monoclinic BeTlBr3(001) slab (C2/m), 21.7 Å thin film / HISS+SOC / computed lowest direct band-gap energy E_dir: 4.771 eV
orthorhombic KCO2H(100) slab (Cmcm), 11.7 Å thin film / hybrid DFT (HSE06) / ionization potential: 7.93 eV